* Si(111) bearing one Cl per top Si atom, following adsorption of 6.9 Cl per nm², removal of one surface atom as SiCl2(g), 1.15 nm² surface cell: r2SCAN+rVV10 (remark: not checked against measurements; a rebuilt layer, which a real surface needn't reach; an upper bound) E_removal (easiest site found, any ligands from the surface) 1.77 eV